Calculated properties

When SrPd$_2$O$_4$ (#88) is calculated with r²SCAN, the magnetisation is 0.25 T and the spin polarisation at Fermi level is -84 %.